DFT results

DFT (PBE) run on Ga1 In2 Sb3 (P3m1), Sn replacing In (Sn_In) (site 1 of 2), 1 in 8 (remark: doubtful: it includes the strain energy of another functional's geometry) finished: substitution energy = 0.50 eV
r2SCAN meta-GGA run on GeTiO3 (R-3), sheet, 2 layers (remark: doubtful: the cells may differ in a second way, such as a distortion that only some of them made, so their differences needn't come from the stated change) finished: ionization potential = 5.56 eV
PET-OMat-S (machine-learned potential) run on ordered YbSe0.25S0.75 (Pm-3m) finished: formation energy = -1.83 eV/atom
r2SCAN meta-GGA run on antiperovskite Sc3InN (Pm-3m), Pb replacing In (Pb_In), 12.5% Pb finished: density of states within about 0.4 eV of the Fermi level = 0.470 states/eV per atom
DFT (PBE) run on MnP-type ZrTe, (010) face, 7.6 Å film finished: mean distance to the nearest neighbour = 2.827 Å, distance between the film's outermost nuclei = 6.323 Å, shortest distance between two atoms = 2.792 Å
DFT (PBE) run on Hf4 Pt1 S8 Se2, sheet finished: lattice constant a = 3.666 Å, lattice constant b = 31.00 Å, mean distance to the nearest neighbour = 2.527 Å, height between the outermost atoms = 3.317 Å, mean distance from Se to its 3 nearest neighbours = 2.684 Å
DFT (PBEsol) run on N3 Nb1 Ta1 V1 (P3) finished: volume = 10.6 Å³/atom
DFT (PBE) run on As1 Co2 Ga1 (P2_1) finished: shortest distance between two atoms = 2.313 Å